At the PBEsol level, a (110) thin film of Al3Cu4W (t ≈ 8 Å, outermost Al atoms replaced with Ir) shows a vacuum work function of 4.91 eV. According to r2SCAN+rVV10, NiY2N2(001) surface in #139 (thickness t = 11.9 Å) has a surface energy of 1.85 J m-2. According to r2SCAN, substitutional Fe on the Rh site (FeRh) in RhZrP in #62 (1 out of 8) has an a of 6.491 angstrom, a cell parameter along the b axis of 3.793 angstrom, a lattice constant c of 7.366 angstrom, a mean dopant–neighbour distance over the 12 closest atoms of 2.723 angstrom and a change in cell volume per atom of -1.127 %. According to LDA, a neutral W-site vacancy (VW) (site 2 of 2) in ordered TaWS1.5Se2.5 in #156 (supercell of 48 atoms) has a density of states N(E) averaged over approximately EF ± 0.4 eV of 0.510 states/eV per atom. At the WC level, neutral Li at an interstitial site (Li_{i}) in Lu2Ba2O5 in #46 (supercell of 36 atoms) (remark: doubtful) shows a total spin magnetic moment of the cell of 0.001 μB and a maximum local spin moment of 0.000 μB. According to MACE-MPA-0 (machine-learned potential), Zn5Sc2Lu4Si in #8 has an aggregate shear-wave velocity VS of 2.052 km s⁻¹ and a Debye characteristic temperature from elastic data of 250.5 K. According to LDA, substitutional Ni on the Au site (NiAu) (14-fold site) in BiCu4Au8 in #12 (1 out of 16) has a density of states N(E) averaged over approximately EF ± 0.4 eV of 0.389 states/eV per atom. At the MS1 level, Al8In(100) surface in #139 (thickness t = 8.8 Å) shows a vacuum work function of 3.75 eV. At the r2SCAN level, InPdMg3(110) surface in #12 (thickness t = 8.3 Å) shows a mean NN distance of 2.700 angstrom, an extent of the slab's atomic coordinates along the surface normal of 6.941 angstrom and a shortest nearest-neighbor distance of 2.565 angstrom. At the r2SCAN level, substitutional Sb on the Ge site (SbGe) in SnNi5Ge in #123 (1 out of 4) shows a substitutional energy of 0.73 eV. At the r2SCAN+rVV10 level, Al2Cu3Au(001) surface in #141 (thickness t = 11.5 Å) shows a vacuum work function of 4.65 eV. According to PBEsol, the (001) surface of Fe2Pt2Ni5 in C2/m (18.7 Å film) has a mean NN distance of 2.452 angstrom, an extent of the slab's atomic coordinates along the surface normal of 16.56 angstrom and a shortest nearest-neighbor distance of 2.406 angstrom. According to r2SCAN, the (100) surface of YPd2Si in Pnma (10.9 Å film) has a surface energy of 1.73 J m-2. At the PET-OMAD-S (machine-learned potential) level, substitutional Pb on the Ir site (PbIr) in L12 Ir3Nb (1 out of 24) shows a substitutional energy of 2.90 eV. According to HSEsol, a (11-20) thin film of Sn2CuAuPd (around 9 Å in thickness, indices relative to the ordered structure's axes, outermost Sn exchanged for In) has a density of states N(E) averaged over approximately EF ± 0.2 eV of 0.329 states/eV per atom. At the PET-MAD-S 1.6+D3(BJ) (machine-learned potential) level, In6GaP3Sb4 in Cm shows a ΔEf of -0.22 eV per atom. According to r2SCAN, substitutional N on the S site (N_{S}) (next to 2 Hf and 1 V) in VZrHf2S8 in #10 (1 out of 16) has a density of states N(E) averaged over approximately EF ± 0.4 eV of 0.113 states/eV per atom, a spin polarization P close to the Fermi level of 63.19 %, a total spin magnetic moment of the cell of 1 μB and a maximum local spin moment of 1.075 μB. At the r2SCAN level, the (10-10) surface of GaF3 in R-3c (4.3 Å film) (remark: doubtful: the cells may differ in a second way, such as a distortion that only some of them made, so their differences needn't come from the stated change) shows an EA of 4.76 eV. At the PBEsol level, Sn3Ni(0001) surface in #176 (thickness t = 7.9 Å) (remark: doubtful) shows a density of states N(E) averaged over approximately EF ± 0.2 eV of 0.561 states/eV per atom. According to PBEsol, Pd4RhFe4(100) surface in #139 (thickness t = 7.9 Å) has a net magnetization of 1.49 μB/atom. At the HSE06 level, In6Y(100) surface in #125 (thickness t = 9.8 Å) (remark: doubtful: it includes the strain energy of another functional's geometry) shows a surface energy of 0.71 J m-2. According to vdW-DF2, Ni3Pd(11-20) surface in #166 (thickness t = 7.7 Å) has a vacuum work function of 5.07 eV. At the PBEsol level, substitutional Cd on the In site (CdIn) (8-fold site) in In4Y3 in #148 (1 out of 16) shows a substitutional energy of 0.31 eV. At the LDA level, HgBeS2(11-20) surface in #160 (thickness t = 9.3 Å) shows an E_vac − E_VBM of 5.87 eV. According to rigid-ion Morse (force field), Ge2TiSiO8 in #47 has an incompressibility of 275 GPa. According to HSE06, Rh3Mg2Si(010) surface in #65 (thickness t = 12.7 Å) has a vacuum work function of 4.37 eV. At the TASK level, substitutional Re on the vanadium site (Re_{V}) in zircon-type scandium vanadate in #141 (1 out of 8) shows a total spin magnetic moment of the cell of 2 μB and a maximum local spin moment of 1.528 μB. According to TPSS, substitutional Ir on the Ru site (IrRu) in FeSi-type ruthenium monosilicide in #198 (1 out of 16) (remark: doubtful: the smearing may have much effect on the result) has a total spin magnetic moment of the cell of 0.001 μB and a maximum local spin moment of 0.000 μB. At the SevenNet-l3i5 (machine-learned potential) level, Ni5Mn(010) surface in #65 (thickness t = 10.5 Å) shows a surface energy of 2.05 J m-2. According to HISS, a (100) thin film of AlZn2Cu5 (film thickness ca. 7 Å, Miller indices {110} in the underlying tetragonal lattice, In substitution at the outermost Al positions) has a vacuum work function of 4.37 eV. According to PBEsol, GaNbZr(100) surface in #129 (thickness t = 9.6 Å) has a density of states N(E) averaged over approximately EF ± 0.2 eV of 0.944 states/eV per atom. According to PBEsol, NiPt2(001) surface in #139 (thickness t = 5.5 Å) has a mean NN distance of 2.564 angstrom, an extent of the slab's atomic coordinates along the surface normal of 3.394 angstrom and a shortest nearest-neighbor distance of 2.564 angstrom.